We ran r2SCAN+U on NpInPbCl6 [P-31c] and found that its formation energy is -1.71 eV/atom.
We ran DFT-r2SCAN on AlNi12V3 [P4/mmm] and found that its formation energy is -0.25 eV/atom.
We ran r2SCAN+rVV10 on CsN2F [C2/m] and found that its formation energy is -1.41 eV/atom.
When AuBiK2Cl6 [P1] is calculated with r2SCAN+rVV10, the formation energy is -1.45 eV/atom.
We ran r2SCAN+rVV10 on Sr2GaSbP [P21/m] and found that its formation energy is -0.97 eV/atom.
We ran DFT-r2SCAN on Bi7Cu4S12 [C2/m] and found that its formation energy is -0.33 eV/atom.
When ZnFe4V5 [P4/mmm] is calculated with DFT-r2SCAN, the formation energy is -0.04 eV/atom.
We ran DFT-r2SCAN on CuNiY [Pmma] and found that its formation energy is -0.28 eV/atom.
We ran r2SCAN+rVV10 on AlCrTe4 [P2/m] and found that its formation energy is -0.31 eV/atom.
When Sn4Ni15V [P4/mmm] is calculated with DFT-r2SCAN, the formation energy is -0.15 eV/atom.
We ran DFT-r2SCAN on Pd8Mn2Si [Immm] and found that its formation energy is -0.42 eV/atom.
When NpSr2K3O6 [C2/m] is calculated with DFT-r2SCAN, the formation energy is -2.67 eV/atom.
We ran DFT-r2SCAN on IrCo5 [Cmmm] and found that its formation energy is 0.02 eV/atom.
When ZrTi6Sn4 [R-3m] is calculated with DFT-r2SCAN, the formation energy is -0.45 eV/atom.
We ran DFT-r2SCAN on SnRu2Pu [Fm-3m] and found that its formation energy is -0.29 eV/atom.
When AgLa2Sb4 [P-4m2] is calculated with r2SCAN+rVV10, the formation energy is -0.87 eV/atom.
We ran DFT-r2SCAN on Mn2Mg3Y4 [P2/m] and found that its formation energy is -0.04 eV/atom.
When ScZrAl2 [Cmmm] is calculated with DFT-r2SCAN, the formation energy is -0.47 eV/atom.
When BaAcAgS3 [Cmcm] is calculated with r2SCAN+rVV10, the formation energy is -1.94 eV/atom.
When Pb2YLi [P4/mmm] is calculated with DFT-r2SCAN, the formation energy is -0.52 eV/atom.
When AlAuV [P4/nmm] is calculated with DFT-r2SCAN, the formation energy is -0.33 eV/atom.
We ran r2SCAN+rVV10 on Li2SrBr4 [C2/m] and found that its formation energy is -1.98 eV/atom.
We ran DFT-r2SCAN on Rh2VYSb2 [Pmn2_1] and found that its formation energy is -0.81 eV/atom.
When Sn2AuMgSr [I-4m2] is calculated with DFT-r2SCAN, the formation energy is -0.56 eV/atom.